Calculated properties

rVV10 predicts that FePtNi6 (Cmcm) (-0.75% biaxial strain in the (010) plane) has a net moment of 0.84 μB/atom.
LAK gives Ca2CoAg intermetallic (P4/mmm) (+2% (001) biaxial strain) a net moment of 0.16 μB/atom.